{"formula": "Rh3Ga", "sg": "Fmmm", "xc": "MACE-MPA-0 (machine-learned potential)", "frequency of the highest optical mode at Γ in the computed cell [cm-1]": 230.1}